Calculated properties

Task: estimate the PBEsol ΔSCF on r2SCAN+rVV10 geometries result for an N atom (bonded to 2 C and Hf, and to Hf of the surface; one of 2 alike) of intact adsorbed Hf(NMe2)4 on bare monoclinic HfO2(001) (coverage 0.95 per nm²) (remark: not checked against measurements; the surface is metastable, as it has a lower form; partly dissociated, with a bond stretched by over 18%; includes a rearrangement of the slab).
Answer: N 1s core-electron binding energy shift (ΔCEBE) relative to N coordinated by 2 C and one Hf in the free TDMAH molecule 0.25 eV